{"compound": "cubic Fe4 Gd1 Sc1", "space_group": "F-43m", "system": "at a pressure of 3 GPa", "method": "PBEsol", "remark": "not the ground state", "atomic volume [Å³ per atom]": 13.9}
{"compound": "monoclinic B1 Ga2 In1 N4", "space_group": "Cm", "method": "HSE06@PBE", "computed lowest direct bandgap [eV]": 2.196}
{"compound": "orthorhombic F1 O7 Sb3", "space_group": "Cmmm", "method": "PBEsol", "computed band gap [eV]": 0.00}
{"compound": "AuBiTeSe", "space_group": "R3m", "method": "PW91", "DOS near EF (about ±0.2 eV) [states/eV per atom]": 0.285, "average Fermi velocity [10⁵ m/s]": 6.660}